Simulation summary

Compound, Symmetry, System, Functional, Remark, Result
SiH3OH* dissociation to SiH2OH* + H* at the (10-11) surface of ruthenium, -, -, r²SCAN+rVV10//rev-vdW-DF2, "the same calculation in rev-vdW-DF2 missed its lab check; it probably has a faster way to split; no saddle, as the path falls straight to the products; a reactant or product has no intact minimum; further bonds break past the saddle", energy of the proposed path's top relative to the gas-phase reactant -3.16 eV
Cl-covered Si(001)-2×1 with rebonded SB steps, -, "reaction SiCl2(g) + Cl* → SiCl3* (insertion in a surface bond) at a surface Si atom that is rebonded to a step, 4.73 nm² cell", r²SCAN+rVV10, -, length of the new Si-Si bond in the product 2.34 Å; length of the new Si-Cl bond in the product 2.03 Å
zinc-blende SiGe, F-43m, "interstitial H next to interstitial O, an ordered alloy, in its lowest form at each charge", r²SCAN, not checked against measurements, transition level above valence band (+1/-1) 0.38 eV; pressure coefficient of the transition level's height above the valence band (+1/-1) -16 meV/GPa; pressure coefficient of the transition level's depth below the conduction band (+1/-1) -1 meV/GPa
RhSi, P213, "Si on Rh's site paired with interstitial Rh, lowest such form found", r²SCAN + dilute-defect thermodynamics, not checked against measurements, effective (Arrhenius) formation energy at 300 °C (stoichiometric crystal) 4.91 eV; effective (Arrhenius) formation energy at 300 °C (0.2 at.% excess Rh) 5.99 eV; effective (Arrhenius) formation energy at 300 °C (0.2 at.% excess Si) 3.77 eV
elementary step Ni(CO)4* → Ni(CO)3* + CO* over the Al/Ni termination of NiAl(110) after deposition of 12.8 Al atoms per nm², -, A = 0.94 nm², r²SCAN+rVV10//rev-vdW-DF2, the same calculation in rev-vdW-DF2 missed its lab check on clean surfaces' barriers; the surface itself rearranges; an adsorbed state may be short-lived; the saddle has no imaginary mode on a rigid slab, activation barrier from the adsorbed reactant 0.61 eV
"the aqueous conversion of [Bi(C2H8N2)(H2O)5]³⁺ (distorted pentagonal bipyramidal, singlet, ligand bound by 2 amine N) to [Bi(C2H9N2)(OH)(H2O)4]³⁺ (pentagonal pyramidal, singlet, ligand bound by 1 amine N, protonated at amine N)", -, "balanced by liquid water; ligand, in any protonation state: ethylenediamine", LC-ωPBE-D3(BJ)/SMD//B3LYP-D4 with no outer waters, not checked against measurements, standard Gibbs energy change at 25 °C 7.1 kJ/mol
rhombohedral perovskite AlLaO3, -, "N atom occupying an O lattice site, in the q = -1 charge state", r²SCAN, -, Bader charge of Al (mean over 2 atoms 1.9 Å from the defect's centre) 2.50 e; Bader charge of La (one atom 2.5 Å from the defect's centre) 2.09 e; Bader charge of La (mean over 2 atoms 2.6 Å from the defect's centre) 2.11 e; Bader charge of O (mean over 2 atoms 2.7 Å from the defect's centre) -1.56 e; Bader charge of O (mean over 6 atoms 2.8 Å from the defect's centre) -1.55 e; Bader charge of La (one atom 2.8 Å from the defect's centre) 2.12 e
I-covered Cu(100) (1.0 I atoms per nm² on the terrace), -, "etch step *CuI + *I → CuI2(g) (the Cu is an adatom, and takes I from the terrace), cell area 1.01 nm²", RPBE//r²SCAN+rVV10, not checked against measurements; the open-shell product is less sure, reaction energy (to the separated products) 2.39 eV; desorption energy of the gaseous product 2.30 eV
"thermal ALD of Mo on Mo(110) from Mo(N(CH3)2)4, then SiH(CH3)3", -, "doses: 10 Pa for 2 s then 100 Pa for 10 s, with 5 s purges", a mean-field microkinetic model on optB88-vdW//rev-vdW-DF2 (worse than guessing on published processes), "this model missed its lab check; the model has no sink for the precursor's carbon, so any that stays limits growth; saturation is unsure, as dense layers rebuild the surface; no growth of Mo, with solid C favoured; that may be false, as this functional puts deposition too far uphill", net Mo growth per cycle (100 °C) 0.00 atoms/nm²; net Mo growth per cycle (200 °C) 0.00 atoms/nm²; net Mo growth per cycle (300 °C) 0.00 atoms/nm²; net Mo growth per cycle (400 °C) 0.00 atoms/nm²
gaseous AlH2(CH3O), -, 10 Pa in 100 Pa of N2, unimolecular rate theory on CCSD(T)//PBE0-D3(BJ), the same calculation in ωB97M-V missed its lab check on main-group rates, log10 of the total one-step unimolecular decomposition rate in s⁻¹ (100 °C) -14.6; log10 of the total one-step unimolecular decomposition rate in s⁻¹ (200 °C) -8.4; log10 of the total one-step unimolecular decomposition rate in s⁻¹ (300 °C) -4.6; log10 of the total one-step unimolecular decomposition rate in s⁻¹ (400 °C) -2.0; temperature at which the total one-step unimolecular decomposition rate reaches 0.01 s⁻¹ 400 °C
reactant complex of the gas-phase oxidative addition Ru(PhEt) + CH3CH2I → Ru(C2H5)(PhEt)I, -, triplet; PhEt: ethylbenzene, r²SCAN-D4//ωB97X-D3(BJ) (ωB97X-V for some structures), not checked against measurements, enthalpy at 298 K relative to the separated reactants -109.1 kJ/mol
an isolated pair of neutral Cu and Br atoms, -, "lowest electronic state found, relative to the separate atoms", scalar-relativistic MP2, not checked against measurements, interaction energy (0.25 Å apart) 10339.3 eV; interaction energy (0.8 Å apart) 294.5 eV; interaction energy (0.9 Å apart) 168.5 eV; interaction energy (1 Å apart) 99.66 eV; interaction energy (1.1 Å apart) 60.18 eV; interaction energy (1.2 Å apart) 36.35 eV
polar orthorhombic (Pca21) ZrO2 with Ca on 3.12% of the cation sites and compensating vacancies on 1.56% of the O sites, -, "(111) film at +1% biaxial strain, one quasi-random Zr31CaO63 cell, lowest unconstrained path found for polarization reversal in 32 formula units", LDA, not checked against measurements, switching barrier 16.3 meV per formula unit
bare W(110), -, "reaction Et2S → C4H9S* + H* (by C-H scission; Et2S = diethyl sulfide), 1.13 nm² cell", r²SCAN+rVV10, -, Bader charge of the reacting W atom at the transition state 0.26 e; Bader charge of the reacting C atom at the transition state -0.21 e; Bader charge of the reacting H atom at the transition state -0.16 e
gaseous RuMeCl, -, name: chloro(methyl)ruthenium, B2GP-PLYP-D3(BJ)//ωB97X-D3(BJ), not checked against measurements; a ground state's spin is unsure; spin-contaminated, vertical ionization energy 9.25 eV
single-silanol-terminated (101) surface of α-cristobalite SiO2 with a hydroxyl density of 4.9 nm⁻², -, "etch step (*O)3Sn(OH) + HF(g) + H2O(g) → (*O)3SnF + H2O(g) + H2O(g) (HF replacing OH, with H2O as the proton's relay; Sn in place of the reacting Si atom), in-plane cell area of 1.63 nm²", rev-vdW-DF2//r²SCAN+rVV10, r2SCAN+rVV10 missed its lab check on barriers; a barrierless path may exist; a higher saddle may lie on the way; the saddle covers only a later part of the step, transition-state energy (relative to the separated reactants) -1.23 eV